Relaxed structures from a DFT study of interstitial Mg at the perfect screw dislocation in BN (F-43m)

They can include metastable forms and reference structures, such as a clean host or a free molecule. Learned potentials proposed many of the starting structures, and made any amorphous part.

The defect in the dipole's cell (B288MgN288, charge -2), relaxed in r2SCAN:
577
Lattice="13.5706 -12.5353 1.2763 13.1723 12.5353 -1.2763 0 0 10.2107" pbc="T T T"
B 9.383 6.487 -0.516
N 9.391 8.024 -0.51
N 10.881 3.873 -0.371
N 12.359 5.957 -0.36
B 18.261 6.565 -0.408
B 10.881 8.546 -0.405
N 10.897 10.068 -0.357
N 15.32 3.916 -0.275
B 12.362 4.401 -0.327
B 16.791 4.457 -0.316
N 16.787 6.024 -0.348
B 13.833 6.498 -0.328
N 13.832 8.058 -0.311
B 15.296 8.606 -0.293
N 13.874 1.807 -0.164
B 15.337 2.348 -0.194
N 15.284 10.172 -0.221
B 12.33 10.647 -0.232
B 9.506 0.193 0.01
B 25.026 0.172 0.011
B 2.745 0.272 0.009
B 7.047 0.391 0.238
N 2.699 1.842 0.168
B 4.149 2.394 0.246
N 11.044 -2.403 0.261
N 8.151 -0.381 0.255
N 4.152 3.948 0.334
N 19.97 -2.337 0.419
B 5.632 4.476 0.443
N 9.568 -4.475 0.485
B 19.957 -3.895 0.468
B 8.082 -1.852 0.496
N 7.127 1.866 0.494
B 7.134 6.534 0.573
N 8.061 -6.498 0.679
B 21.48 -1.909 0.739
N 8.639 3.888 0.746
N 21.953 3.972 0.686
B 6.571 -3.886 0.788
N 6.571 -2.323 0.827
B 8.647 2.331 0.779
B 21.912 2.386 0.762
B 10.133 4.401 0.843
N 10.129 5.954 0.813
N 18.999 6.056 0.836
N 5.087 -4.408 0.879
N 20.438 1.92 0.901
B 18.992 4.499 0.871
B 11.616 6.478 0.887
B 16.048 6.531 0.942
N 11.62 8.026 0.9
N 21.58 -0.334 0.992
B 17.534 2.377 1.042
N 13.108 3.885 0.985
N 17.525 3.951 0.957
B 14.581 4.425 0.987
N 14.576 5.988 0.954
N 16.044 8.098 0.958
B 13.086 8.573 0.966
N 13.084 10.133 1.036
B 3.561 -1.814 1.072
N 11.661 1.786 1.07
N 16.074 1.837 1.107
B 13.126 2.322 1.07
B 14.527 10.686 1.09
N 25.89 -0.325 1.189
N 3.507 -0.241 1.24
N 18.976 -0.246 1.223
B 16.11 0.266 1.234
N 10.289 -0.323 1.344
N 14.66 -0.277 1.286
B 0.55 0.226 1.263
B 11.718 0.216 1.261
B 4.923 0.322 1.323
B 14.707 -1.841 1.419
B 20.322 0.413 1.42
B 13.279 -10.223 1.512
N 13.248 -2.384 1.467
N 17.68 -2.344 1.512
B 10.297 -1.879 1.535
B 19.139 -1.779 1.504
N 4.903 1.878 1.517
N 11.797 -10.759 1.563
N 13.278 -8.646 1.587
B 14.753 -8.105 1.574
N 14.754 -6.54 1.594
B 16.232 -5.997 1.605
N 11.791 -4.478 1.623
N 16.228 -4.439 1.575
B 13.263 -3.945 1.555
B 17.709 -3.898 1.602
N 19.21 -6.511 1.736
B 11.79 -6.035 1.666
N 8.834 -2.411 1.719
B 24.173 2.288 1.706
B 6.362 2.412 1.695
B 10.276 -8.087 1.804
N 10.303 -6.542 1.768
N 20.712 -4.452 1.831
B 8.822 -3.938 1.804
N 6.384 3.945 1.767
N 22.67 1.814 1.929
B 7.884 4.438 1.931
N 7.887 5.988 1.919
B 7.311 -5.967 2.01
N 7.321 -4.417 1.993
B 22.218 -3.967 1.992
N 22.236 -2.439 2.03
B 21.217 4.496 1.995
B 9.383 6.491 2.036
N 9.391 8.034 2.04
B 22.523 0.183 2.129
N 19.725 4.006 2.118
B 18.261 6.564 2.149
B 4.341 -3.897 2.205
B 23.734 -1.892 2.168
B 5.791 -1.79 2.249
N 9.427 1.774 2.219
B 19.721 2.462 2.194
N 10.881 3.872 2.182
B 12.363 4.4 2.224
B 16.792 4.456 2.24
N 12.36 5.955 2.19
N 16.787 6.024 2.206
B 13.834 6.498 2.223
N 13.834 8.058 2.238
B 10.879 8.554 2.152
N 10.892 10.09 2.213
N 4.327 -2.326 2.277
N 23.79 -0.439 2.3
N 18.262 1.875 2.324
B 10.898 2.307 2.269
N 15.321 3.915 2.28
B 15.298 8.606 2.258
N 15.287 10.173 2.329
B 12.332 10.648 2.325
N 13.876 1.807 2.39
B 15.338 2.347 2.362
N 1.319 -0.28 2.502
N 5.702 -0.202 2.523
B 13.917 0.24 2.528
B 25.066 0.171 2.528
B 18.275 0.281 2.476
N 12.472 -0.301 2.579
N 16.836 -0.25 2.558
B 9.506 0.194 2.563
B 2.747 0.274 2.56
N 14.056 -10.731 2.721
B 15.511 -10.181 2.748
N 15.457 -2.362 2.736
B 12.502 -1.864 2.722
B 16.921 -1.813 2.719
N 2.705 1.843 2.716
N 15.504 -8.614 2.833
N 14.006 -4.463 2.84
B 15.481 -3.921 2.821
N 11.045 -2.402 2.814
N 8.152 -0.38 2.808
B 7.048 0.392 2.789
B 4.152 2.395 2.796
B 12.523 -8.132 2.907
B 16.976 -8.069 2.877
N 12.53 -6.561 2.915
N 16.979 -6.511 2.901
B 14.009 -6.026 2.874
N 18.467 -4.417 2.935
B 11.047 -3.955 2.912
N 4.154 3.95 2.886
N 11.034 -8.652 2.989
B 18.465 -5.976 2.965
N 9.567 -4.468 3.041
B 19.964 -3.883 3.02
N 19.978 -2.319 2.96
B 8.082 -1.851 3.05
N 7.127 1.867 3.046
B 5.634 4.478 2.995
B 9.555 -6.011 3.091
B 20.382 0.454 3.137
B 7.134 6.538 3.124
N 8.06 -6.49 3.235
B 21.519 -1.837 3.236
B 21.94 2.401 3.231
N 21.974 3.96 3.204
B 6.571 -3.884 3.344
B 8.647 2.331 3.331
N 8.639 3.888 3.298
N 5.087 -4.408 3.434
N 6.571 -2.322 3.381
N 21.672 -0.279 3.352
N 20.464 1.966 3.424
B 10.132 4.402 3.395
B 19.002 4.491 3.428
N 10.128 5.955 3.363
N 19.002 6.053 3.393
B 11.617 6.473 3.435
N 11.624 8.013 3.443
N 13.108 3.886 3.538
N 17.53 3.95 3.514
B 14.581 4.425 3.54
N 14.575 5.989 3.507
B 16.047 6.532 3.495
N 16.043 8.098 3.511
B 13.091 8.566 3.514
B 3.564 -1.813 3.623
N 11.661 1.786 3.623
B 13.126 2.322 3.624
B 17.545 2.376 3.598
N 13.094 10.124 3.582
B 14.536 10.683 3.639
N 16.079 1.837 3.664
N 14.661 -0.277 3.843
N 25.887 -0.323 3.753
N 3.512 -0.239 3.79
N 19.074 -0.212 3.783
B 0.562 0.229 3.817
B 11.718 0.216 3.814
B 16.113 0.266 3.798
N 10.289 -0.322 3.897
B 4.927 0.323 3.874
N 13.248 -2.384 4.02
B 14.708 -1.841 3.974
N 11.819 -10.769 4.097
B 13.286 -10.223 4.057
N 13.28 -8.646 4.137
B 14.754 -8.103 4.125
N 14.755 -6.538 4.146
N 16.231 -4.435 4.127
B 13.263 -3.945 4.107
N 17.695 -2.33 4.063
B 10.297 -1.879 4.088
B 19.178 -1.754 4.061
N 4.905 1.879 4.069
B 11.788 -6.038 4.218
B 16.234 -5.995 4.157
N 11.791 -4.478 4.175
B 17.717 -3.889 4.154
B 24.208 2.284 4.199
B 6.362 2.413 4.248
B 10.29 -8.11 4.332
N 10.307 -6.548 4.316
N 19.212 -6.508 4.288
N 8.834 -2.409 4.273
N 6.384 3.946 4.319
N 20.713 -4.444 4.38
B 8.822 -3.937 4.358
N 22.666 1.832 4.397
N 7.321 -4.418 4.548
B 22.213 -3.953 4.534
B 22.403 0.258 4.502
B 7.883 4.439 4.483
B 21.233 4.468 4.536
N 7.885 5.989 4.47
B 7.316 -5.972 4.561
N 22.233 -2.413 4.565
B 9.379 6.493 4.585
N 9.385 8.037 4.586
B 23.714 -1.901 4.736
N 10.881 3.873 4.734
N 19.746 3.976 4.674
N 12.359 5.955 4.742
B 18.262 6.564 4.699
B 10.881 8.534 4.686
N 10.9 10.047 4.731
B 4.341 -3.896 4.758
N 4.326 -2.325 4.83
B 5.791 -1.789 4.803
N 9.426 1.774 4.772
B 10.898 2.307 4.821
B 19.763 2.395 4.751
N 15.321 3.916 4.832
B 12.362 4.4 4.777
B 16.793 4.456 4.791
N 16.787 6.025 4.758
B 13.833 6.497 4.776
N 13.833 8.057 4.791
B 15.297 8.605 4.811
N 23.72 -0.348 4.939
N 13.875 1.808 4.943
N 18.29 1.867 4.879
B 15.34 2.348 4.914
N 15.286 10.172 4.883
B 12.346 10.628 4.859
N 1.338 -0.281 5.048
B 25.123 0.199 5.043
B 18.35 0.293 5.026
N 12.47 -0.301 5.131
N 5.701 -0.202 5.077
N 16.866 -0.247 5.101
B 9.506 0.194 5.116
B 13.916 0.24 5.08
B 2.757 0.274 5.11
N 14.076 -10.729 5.265
B 15.522 -10.179 5.296
N 15.461 -2.359 5.287
B 12.501 -1.864 5.275
B 16.93 -1.807 5.267
B 7.048 0.392 5.343
N 2.709 1.844 5.269
B 4.153 2.396 5.35
N 15.508 -8.612 5.384
B 16.978 -8.068 5.429
B 14.01 -6.025 5.426
N 14.008 -4.462 5.392
B 15.483 -3.919 5.372
N 11.044 -2.403 5.367
N 8.152 -0.379 5.361
N 4.154 3.95 5.439
N 11.046 -8.658 5.53
B 12.529 -8.132 5.455
N 12.533 -6.561 5.467
N 16.98 -6.511 5.453
B 18.465 -5.975 5.517
N 18.466 -4.418 5.487
B 11.047 -3.957 5.464
N 19.969 -2.324 5.507
B 5.633 4.478 5.548
B 9.56 -6.022 5.637
N 9.568 -4.473 5.593
B 19.96 -3.884 5.571
B 8.082 -1.85 5.603
N 7.126 1.868 5.599
B 7.132 6.537 5.676
N 8.067 -6.506 5.782
B 21.491 -1.84 5.767
N 21.626 -0.31 5.849
B 21.987 2.355 5.759
N 21.99 3.934 5.754
B 6.572 -3.884 5.895
N 6.571 -2.321 5.934
B 8.646 2.331 5.883
N 8.638 3.889 5.85
B 10.131 4.402 5.947
N 10.126 5.955 5.914
N 19.003 6.051 5.939
N 5.087 -4.407 5.986
N 20.494 1.912 6.011
B 19.004 4.491 5.966
B 11.615 6.474 5.989
B 16.047 6.532 6.047
N 11.62 8.014 5.998
B 17.551 2.376 6.144
N 13.107 3.886 6.09
N 17.531 3.949 6.061
B 14.581 4.425 6.092
N 14.574 5.988 6.06
N 16.043 8.098 6.064
B 13.087 8.566 6.068
N 13.086 10.123 6.135
B 3.563 -1.813 6.177
N 11.661 1.786 6.175
N 16.082 1.837 6.212
B 13.125 2.323 6.175
B 14.529 10.682 6.195
N 25.933 -0.336 6.263
N 3.51 -0.24 6.345
N 19.03 -0.235 6.343
B 23.03 0.076 6.302
B 16.119 0.267 6.339
N 10.288 -0.323 6.45
N 14.664 -0.276 6.39
B 0.586 0.227 6.356
B 11.717 0.216 6.366
B 4.925 0.323 6.429
B 14.709 -1.84 6.524
B 20.441 0.4 6.533
N 11.88 -10.758 6.598
B 13.318 -10.216 6.59
N 13.249 -2.384 6.572
N 17.688 -2.338 6.616
B 10.297 -1.879 6.64
B 19.159 -1.773 6.615
N 4.903 1.878 6.623
N 13.292 -8.642 6.686
B 14.758 -8.1 6.677
N 14.758 -6.537 6.698
B 16.234 -5.995 6.71
N 11.792 -4.479 6.727
N 16.23 -4.436 6.679
B 13.264 -3.945 6.659
B 17.712 -3.894 6.707
N 22.888 1.7 6.73
N 19.21 -6.51 6.841
B 11.79 -6.04 6.768
N 8.834 -2.411 6.825
B 6.36 2.412 6.801
B 10.302 -8.122 6.876
N 10.311 -6.555 6.865
N 20.707 -4.448 6.932
B 8.823 -3.94 6.908
N 6.383 3.944 6.873
B 7.882 4.438 7.035
N 7.884 5.987 7.023
B 7.318 -5.976 7.104
N 7.323 -4.421 7.097
B 22.203 -3.95 7.088
N 22.224 -2.419 7.125
B 21.226 4.478 7.066
B 9.379 6.49 7.137
N 9.385 8.029 7.143
N 19.738 3.996 7.217
B 18.263 6.561 7.249
B 4.341 -3.897 7.31
B 23.74 -1.982 7.272
N 23.86 -0.552 7.308
N 9.426 1.774 7.324
B 19.751 2.453 7.283
N 10.88 3.873 7.286
B 12.362 4.401 7.329
B 16.794 4.456 7.341
N 12.358 5.955 7.296
N 16.787 6.023 7.31
B 13.832 6.498 7.329
N 13.832 8.057 7.345
B 10.88 8.531 7.255
N 10.896 10.045 7.307
N 4.326 -2.326 7.383
B 5.791 -1.79 7.356
N 18.281 1.875 7.426
B 10.897 2.307 7.373
N 15.322 3.916 7.383
B 15.296 8.605 7.364
N 15.284 10.171 7.436
B 12.334 10.628 7.432
N 13.875 1.808 7.494
B 15.34 2.348 7.464
N 1.325 -0.284 7.607
N 5.7 -0.203 7.631
B 25.18 0.09 7.564
B 13.917 0.24 7.63
B 18.292 0.284 7.58
N 12.471 -0.301 7.683
N 16.843 -0.248 7.656
B 9.505 0.193 7.668
B 2.748 0.272 7.669
N 14.078 -10.732 7.818
N 15.459 -2.36 7.84
B 12.502 -1.864 7.826
B 16.923 -1.81 7.819
N 2.701 1.842 7.827
B 15.52 -10.18 7.852
N 15.507 -8.614 7.938
N 14.008 -4.461 7.945
B 15.482 -3.92 7.925
N 11.045 -2.403 7.919
N 8.151 -0.381 7.913
B 7.047 0.391 7.896
B 4.149 2.394 7.905
B 11.108 -10.255 7.961
B 12.536 -8.13 8.007
B 16.976 -8.069 7.982
N 12.538 -6.559 8.019
N 16.979 -6.512 8.006
B 14.012 -6.024 7.978
N 18.463 -4.421 8.041
B 11.048 -3.957 8.015
N 4.152 3.948 7.992
N 11.066 -8.658 8.078
B 18.463 -5.977 8.07
N 9.569 -4.475 8.143
B 19.956 -3.885 8.123
N 19.962 -2.332 8.058
B 5.632 4.476 8.101
B 9.562 -6.022 8.183
B 8.082 -1.852 8.154
N 7.126 1.867 8.152
B 7.131 6.534 8.229
N 8.068 -6.505 8.327
B 20.451 0.412 8.275
N 21.975 3.972 8.293
B 6.572 -3.887 8.446
B 21.506 -1.845 8.376
Mg 23.173 0.706 8.38
B 8.646 2.331 8.436
N 8.638 3.888 8.403
N 5.088 -4.41 8.538
N 6.571 -2.324 8.486
B 10.132 4.401 8.5
B 19 4.492 8.525
N 10.128 5.953 8.469
N 19.003 6.05 8.493
B 11.616 6.473 8.545
N 20.463 1.964 8.557
B 21.809 2.538 8.579
N 13.107 3.886 8.643
N 17.53 3.95 8.614
B 14.58 4.425 8.644
N 14.574 5.989 8.612
B 16.047 6.532 8.599
N 11.622 8.012 8.556
N 16.042 8.098 8.616
B 13.088 8.567 8.625
B 3.561 -1.814 8.73
N 11.661 1.786 8.727
B 13.125 2.323 8.727
B 17.543 2.377 8.694
N 13.088 10.121 8.694
B 14.528 10.682 8.749
N 21.566 -0.397 8.75
N 25.889 -0.352 8.848
N 16.077 1.837 8.763
N 14.658 -0.277 8.944
N 3.508 -0.241 8.899
N 19.051 -0.206 8.879
B 0.55 0.217 8.931
B 11.717 0.216 8.918
B 16.109 0.266 8.895
N 10.288 -0.323 9.002
B 4.923 0.322 8.981
N 11.853 -10.812 9.139
N 13.247 -2.384 9.124
B 14.707 -1.841 9.077
B 19.166 -1.747 9.149
B 13.29 -10.238 9.162
N 13.281 -8.651 9.245
B 14.754 -8.107 9.231
N 16.23 -4.436 9.232
B 13.263 -3.945 9.212
N 17.691 -2.331 9.17
B 10.297 -1.88 9.192
N 4.902 1.877 9.176
N 14.756 -6.539 9.252
B 11.793 -6.037 9.319
B 16.234 -5.996 9.263
N 11.792 -4.479 9.28
B 17.715 -3.891 9.259
B 10.308 -8.113 9.419
N 10.311 -6.555 9.415
N 19.209 -6.512 9.394
N 8.834 -2.412 9.377
B 6.36 2.411 9.354
N 6.383 3.944 9.426
N 20.708 -4.454 9.488
B 8.823 -3.941 9.459
N 7.323 -4.423 9.649
N 22.654 2.009 9.637
B 7.883 4.437 9.589
N 7.885 5.985 9.577
B 7.315 -5.977 9.657
B 22.214 -3.976 9.652
N 22.234 -2.459 9.704
B 21.2 4.502 9.68
B 23.726 -1.934 9.822
N 19.73 3.983 9.782
B 4.341 -3.897 9.862
N 4.325 -2.326 9.935
B 5.79 -1.79 9.907
N 23.711 -0.44 9.946
N 9.426 1.774 9.877
B 10.898 2.307 9.926
B 19.716 2.4 9.873
B 22.278 -0.151 9.993
N 18.267 1.868 9.982
B 18.318 0.288 10.114
N 1.322 -0.285 10.162
N 12.47 -0.301 10.236
N 5.7 -0.203 10.183
N 16.848 -0.248 10.201
B 13.914 0.239 10.183
N 14.053 -10.739 10.384
B 15.509 -10.184 10.409
N 15.458 -2.36 10.392
B 12.501 -1.865 10.379
B 16.921 -1.809 10.369
N 15.502 -8.617 10.492
B 16.974 -8.071 10.535
B 14.012 -6.022 10.531
N 14.008 -4.461 10.497
B 15.482 -3.92 10.478
B 12.54 -8.118 10.564
N 12.537 -6.555 10.573
N 16.978 -6.514 10.559
B 18.463 -5.979 10.623
N 18.463 -4.422 10.594
B 11.047 -3.957 10.568
N 11.054 -8.61 10.652
B 9.559 -6.019 10.742
B 10.973 -10.108 10.751
